formula  symmetry  functional  average volume per atom [Å³ per atom]
ZrSi2O6  C2/c  HSE  12.9
tetragonal Ni3CoY2Si3Ge  P-4m2  r²SCAN  14.9